Calculated properties

PBEsol on r²SCAN geometries run on interstitial Ni in a-SiCN:H with 39 at.% H, net charge 0, mean of the cells (remark: not checked against measurements; the glass is a bond-switching model; a saddle is unconfirmed) finished: ΔE‡ for 10 Å migration from the lowest-energy site = 1.39 eV
HSE06 on r²SCAN geometries run on Ir interstitial in carbon-doped oxide (SiCOH) with CH3:Si = 2:3, net charge 0, mean of the cells (remark: not checked against measurements; the glass is a bond-switching model; a saddle is unconfirmed; a lower path may be missing) finished: ΔE‡ for 10 Å migration from the lowest-energy site = 2.30 eV
HSE06 on r²SCAN geometries run on single Ba impurity in OSG (SiCOH) with a CH3/Si ratio of 1, net charge +2, mean of the cells (remark: not checked against measurements; the glass is a bond-switching model; a saddle is unconfirmed) finished: ΔE‡ for 10 Å migration from the lowest-energy site = 1.28 eV
PBEsol on r²SCAN geometries run on additional lanthanum atom in the amorphous Ta2O5 matrix, net charge +3, mean of the cells (remark: not checked against measurements; a learned potential made the glass; a lower path may be missing) finished: ΔE‡ for 10 Å migration from the lowest-energy site = 3.12 eV
DD-PBE0 on r²SCAN geometries run on additional sodium atom in the amorphous MgSiO3 matrix, net charge +1, mean of the cells (remark: not checked against measurements; a learned potential made the glass) finished: ΔE‡ for 10 Å migration from the lowest-energy site = 2.15 eV
DFT-r2SCAN run on an extra Na atom in amorphous WO3, charge +1, mean over cells (remark: not checked against measurements; a learned potential made the glass) finished: ΔE‡ for 10 Å migration from the lowest-energy site = 0.72 eV
HSE06 on r²SCAN geometries run on additional sodium atom in the amorphous LaAlO3 matrix, net charge +1, mean of the cells (remark: not checked against measurements; a learned potential made the glass) finished: ΔE‡ for 10 Å migration from the lowest-energy site = 1.90 eV
DD-PBE0 on r²SCAN geometries run on single Mo impurity in organosilicate low-k glass (SiCOH) with one methyl group for each three Si, net charge 0, mean of the cells (remark: not checked against measurements; the glass is a bond-switching model; a saddle is unconfirmed; a lower path may be missing) finished: ΔE‡ for 10 Å migration from the lowest-energy site = 2.43 eV
DD-PBE0 on r²SCAN geometries run on additional indium atom in the amorphous Si2N2O matrix, net charge +1, mean of the cells (remark: not checked against measurements; a learned potential made the glass; a lower path may be missing) finished: ΔE‡ for 10 Å migration from the lowest-energy site = 4.39 eV
PBEsol on r²SCAN geometries run on an extra Cu atom in phosphosilicate glass with one P to eight Si, charge 0, mean over cells (remark: not checked against measurements; the glass is a bond-switching model) finished: ΔE‡ for 10 Å migration from the lowest-energy site = 1.09 eV
HSE06 on r²SCAN geometries run on Co interstitial in carbon-doped oxide (SiCOH) with CH3:Si = 2:3, net charge +1, mean of the cells (remark: not checked against measurements; the glass is a bond-switching model) finished: ΔE‡ for 10 Å migration from the lowest-energy site = 0.71 eV
DFT-r2SCAN run on cadmium interstitial in hydrogenated silicon nitride glass (SiN:H), 20 at.% hydrogen, net charge 0, mean of the cells (remark: not checked against measurements; the glass is a bond-switching model; a lower path may be missing) finished: ΔE‡ for 10 Å migration from the lowest-energy site = 2.67 eV